We ran r2SCAN+rVV10 on t-KNbO3(001) (space group P4mm) between VN(001) electrodes in short circuit (16 cation planes thick, ending in NbO2 below and KO above, rock-salt VN strained to fit the film, started as one domain, polarized away from the top interface, at the interface that the polarization points toward) (remark: not checked against measurements) and found that its density of atomic contacts across the interface between film-side Nb and electrode-side V is 25.4 per nm², its minimum Nb(film)–V(electrode) interatomic distance d_min is 2.81 Å and its avg. contact length, film Nb to electrode V is 2.84 Å.